r2SCAN+rVV10//rev-vdW-DF2 predicts that CH₃C(C)CHC(CH)CH₃* + O* -> CH₃C(CH)CHC(C)CH₂* + OH* on Ru (101̄5) (remark: the same calculation in rev-vdW-DF2 missed its lab check) has a ΔE‡ from the separately adsorbed reactants of 1.46 eV.